| Compound | Case | Functional | Remark | Result |
|---|---|---|---|---|
| amorphous In-Ga-Zn oxide (In:Ga:Zn = 1:2:1) | O atom (bonded to 1 Ga and 3 Zn; 3.64 Å from the defect) at an O vacancy holding two H (charge +2; as one H on metal and a hydroxyl; the missing O was bonded to 1 In, 2 Ga and 1 Zn; nearest metals Zn at 1.8 Å, In at 2.0 Å, Ga at 2.4 Å, Ga at 2.8 Å and Ga at 3.2 Å) | LAK on r2SCAN geometries | such values missed their lab check; a learned potential made the glass; includes a lasting rearrangement of the glass; the sign means little, as η is near 1 | ¹⁷O quadrupole coupling constant (C_Q) -1.65 MHz |
| gaseous WCp2H2 | name: bis(cyclopentadienyl)dihydridotungsten | r2SCAN-D4//ωB97X-D3(BJ) | not checked against measurements | vertical ionization energy 6.22 eV; AIE 6.07 eV |
| a vacancy of O at the 180° domain wall on (100) in tetragonal BaTiO3 | with a and b clamped to SrTiO3, charge +2, defect at (0, 0.5, 0.5) of the non-polar parent's cell, one defect per 65 Å² of wall, wall moving held flat | LDA on r2SCAN+rVV10 geometries | not checked against measurements; uncorrected for its images' field, which can attract the wall; may not be converged with the cell's length | barrier to the wall stepping through the defect in the more favourable direction 0.304 eV; activation energy for the domain wall to step through the defect (harder direction) 0.340 eV; highest overall energy barrier for domain-wall motion past the defect in the easier direction 0.399 eV; largest overall uphill energy for the domain wall to get past the defect, harder of the two directions 0.399 eV |
| cubic GaAs | rhodium atom occupying a gallium lattice site | DD-RSH-CAM | spin-orbit coupling matters here, and is left out; less sure for a partly filled d or f shell; a charge may not be stable | trap level E_t − E_v (-/2-) 1.30 eV; trap depth E_c − E_t (-/2-) 0.27 eV |
| coherently strained Ir on Hf(0001) | - | r2SCAN+rVV10 | - | misfit strain ε_m of the film, referenced to its own fcc (111) (tensile positive) 17.5 % |
| single Ag adatom on H-terminated Si(111) (one H per surface Si atom) | unreacted with the surface | r2SCAN+rVV10 | this method missed its lab check | adatom adsorption energy vs. free atom, sign chosen so that positive means bound 0.63 eV |
| the gas-phase reaction Zn(C2H5)Cl → Zn(C2H5) + Cl | - | optB88-vdW//PBE0-D3(BJ) | not checked against measurements | Δ_rH(298 K) 428.1 kJ mol⁻¹ |
| amorphous multicomponent oxide with In, Ga and Zn cations in a mole ratio of 3:1:1 | O atom (bonded to 3 In and 1 Zn; 3.02 Å from the defect) at an O vacancy holding two H (charge 0; as two H on metals; the missing O was bonded to 2 In and 2 Zn; nearest metals Zn at 1.9 Å, In at 2.2 Å, Zn at 2.5 Å, In at 2.5 Å and Zn at 3.0 Å) | DFT-r2SCAN | not checked against measurements; a learned potential made the glass; with the core hole its sign may differ | O 1s binding energy shift in the initial-state approximation, relative to the O mean in the pristine film -0.27 eV; ΔE_B(O 1s, initial state) with respect to the same site in the defect-free cell -0.07 eV |
| gaseous Os(OH)2 | name: dihydroxoosmium | ωB97M-V//ωB97X-D3(BJ) | not checked against measurements; includes a large, rough spin-orbit shift; a ground state's spin is unsure | vertical electron affinity 0.87 eV; EA_adiab 1.46 eV |
| dissociation of adsorbed SiHF₂ into adsorbed SiHF and F on Ru(0001) | - | harmonic transition-state theory on optB88-vdW//rev-vdW-DF2 | the same calculation in rev-vdW-DF2 missed its lab check on barriers; further bonds break past the saddle | decadic logarithm of the forward rate coefficient in s⁻¹ at 200 °C 0.8; decadic logarithm of the forward rate coefficient in s⁻¹ at 300 °C 2.9; decadic logarithm of the forward rate coefficient in s⁻¹ at 400 °C 4.4 |
| O_i in amorphous InGaZnO₄ | charge -2, as an oxide ion, with O bonded to Ga at 1.88 Å, In at 2.16 Å, In at 2.17 Å | DFT-r2SCAN | a learned potential made the glass | highest harmonic vibrational frequency of the defect atoms (host fixed) 546 cm-1; Bader charge q_Bader of that O -1.29 e |
| (101)-oriented α-cristobalite SiO₂ with a single-silanol surface concentration of 4.9 × 10¹⁴ cm⁻² | Cl atom (in Cl2HHf; bonded to Hf; one of 2 alike) of the adsorbed product of the step O-HfCl3* + H2 → O-HfHCl2* + HCl (earlier: HfCl4 binds at O-H and loses Cl as HCl), coverage 0.61 per nm² | r2SCAN ΔSCF on r2SCAN+rVV10 geometries | not checked against measurements; the product may have lower forms | Cl 2p3/2 BE shift (reference: Cl attached to Hf in HfCl₄ vapor) -1.51 eV; Cl 2p3/2 initial-state shift vs. Hf-bound Cl in HfCl₄(g) -0.99 eV; Cl 2p3/2 BE shift due to final-state effects, referenced to Cl bound to Hf in HfCl₄ vapor -0.52 eV |